* ordered Zr0.5Hf0.5O2 (space group I-4m2, #119): PBE volume 14.4 Å³/atom